Computed values

Formula; Space group; Theory; N(EF) [per eV per atom]
LuNiGa₂; Cmcm; r2SCAN; 0.33
Ni₁₃As₂; P1̄; r2SCAN; 1.12
Nb4C3P; P63/mmc; r2SCAN; 0.24
Ca₂AgGe; P4/mmm; r2SCAN; 0.35